| Crystal | Case | Functional | β angle [degrees] | Volume per cation site [Å^3] | Mean of the two in-plane normal stresses (positive in tension) [GPa] |
|---|---|---|---|---|---|
| P21/c phase of HfO₂ | in-plane lattice fixed to the polar phase's (101) plane at +2% biaxial strain, most stable orientation of this phase | r²SCAN+rVV10 | 94.7 | 32.39 | -12.0 |